Crystal, System, Method, Remark, Result
underdense amorphous InGaZnO₄ of density 4.75 g/cm³, "In atom (with a share of the trapped electrons; neighbours O at 2.15, 2.25, 2.50 and 2.52 Å; nearest metal Zn at 2.70 Å; 2.47 Å from the defect) at an O vacancy holding one H (charge -1; as H on metal; the missing O was bonded to 1 In, 1 Ga and 1 Zn; nearest metals Zn at 1.6 Å, Ga at 2.0 Å, In at 2.5 Å, Ga at 3.2 Å and Zn at 3.7 Å)", HSE06 on r²SCAN geometries, "such values missed their lab check, which had only other elements; a learned potential made the glass; metals trap two of the electrons, and in HSE06 such forms are almost never as stable as charge +1", C_Q (e²qQ/h) of ¹¹⁵In 301 MHz; ηQ 0.85
a-In₂O₃, "In atom (bonded to 5 O at 2.06 to 2.28 Å) (the higher in coupling of 2 such), defect-free, quenched sample 4", HSE06 on r²SCAN geometries, "such values missed their lab check, which had only other elements; a learned potential made the glass", C_Q (e²qQ/h) of ¹¹⁵In 282 MHz